Simulation summary

crystal, space group, case, theory, formation energy [eV/atom], experimental value
FeLu8Ge3O20, P1, -, HSEsol, -3.00, -
cadmium germanium diphosphide chalcopyrite, -, no spin, r2SCANh, -0.18, CdGeP2 (I-42d): formation enthalpy = -97.2 kJ/mol